Calculated properties

clean W(110) surface, reaction HfCpCl3 → Hf(C5H5)Cl2* + Cl* (HfCpCl3 = trichloro(cyclopentadienyl)hafnium) at a full inhibitor layer of butanethiol (bound by BuSH → C4H9S* + ½ H2; 6.1 per nm²), less one molecule per cell,, 1.48 nm² surface unit cell / rev-vdW-DF2//r²SCAN+rVV10 (remark: not checked against measurements; from a constrained structure, not a true saddle; the inhibitors move aside, over an unknown barrier; the reference layer relaxed to a lower form; the top may be a constrained point on the way into the layer) / apparent activation energy relative to the separated reactants: 1.54 eV
hydroxylated (1̄11) surface of monoclinic HfO₂ with terminal and bridging OH coverages of 2.3 and 2.3 nm⁻², respectively, reaction MoF6 → MoF5* + F*, 1.31 nm² surface unit cell / optB88-vdW//r²SCAN+rVV10 (remark: r2SCAN+rVV10 missed its lab check on barriers; a higher saddle may lie on the way; an unconfirmed saddle; other bonds change too) / apparent activation energy relative to the separated reactants: -1.42 eV
clean Cu(111) surface, reaction Ru(tmm)(CO)3 → Ru(tmm)(CO)2* + CO* (Ru(tmm)(CO)3 = tricarbonyl(trimethylenemethane)ruthenium) at a full inhibitor layer of HCOOH (bound by HCOOH → CHO2* + ½ H2; 6.7 per nm²), less one molecule per cell,, 1.48 nm² surface unit cell / r²SCAN+rVV10 (remark: not checked against measurements; from a constrained structure, not a true saddle; the inhibitors move aside, over an unknown barrier; the top may be a constrained point on the way into the layer) / apparent activation energy relative to the separated reactants: 0.67 eV / activation energy from the adsorbed state: 1.46 eV / TS energy on the inhibited surface relative to that on the uninhibited surface, each at its best site: 1.29 eV
clean Ru(0001) surface, reaction MoO2Cl2 → MoOCl2* + O* at a full inhibitor layer of butylphosphonic acid (bound by BuPO3H2 → PC4H10O3* + ½ H2; 5.7 per nm²), 1.57 nm² surface unit cell / r²SCAN+rVV10 (remark: not checked against measurements; a higher saddle may lie on the way; an inhibitor lifts off the surface, over an unknown barrier; includes a rearrangement of the surface; other bonds change too; the inhibitors move aside, over an unknown barrier; the reference layer relaxed to a lower form; the top may be a constrained point on the way into the layer) / apparent activation energy relative to the separated reactants: 1.60 eV / TS energy on the inhibited surface relative to that on the uninhibited surface, each at its best site: 4.66 eV
TiN (100), bare, reaction Ru(tmm)(CO)3 → Ru(tmm)(CO)2* + CO* (Ru(tmm)(CO)3 = tricarbonyl(trimethylenemethane)ruthenium) at a full inhibitor layer of butanoic acid (bound by nPrCOOH → C4H7O2* + ½ H2; 5.6 per nm²), 1.78 nm² surface unit cell / r²SCAN+rVV10 (remark: not checked against measurements; from a constrained structure, not a true saddle) / apparent activation energy relative to the separated reactants: 4.23 eV / TS energy on the inhibited surface relative to that on the uninhibited surface, each at its best site: 5.00 eV
a-SiO₂ with a surface OH coverage of 4.1 per nm², reaction O-[C3H9Si]* + Ni(dmap)2 → O-Ni(dmap)* + [C3H9Si]dmap (Ni(dmap)2 = bis(1-dimethylamino-2-propoxo)nickel) at a full inhibitor layer of (dimethylamino)trimethylsilane (bound by SiMe3(NMe2) + H* → SiC3H9* + C2H7N; 2.8 per nm²), 1.45 nm² surface unit cell / ωB97M-V//r²SCAN+rVV10 (remark: not checked against measurements; a higher saddle may lie on the way; one patch of a glass that a learned potential made; the slab has a lower form) / apparent activation energy relative to the separated reactants: 1.52 eV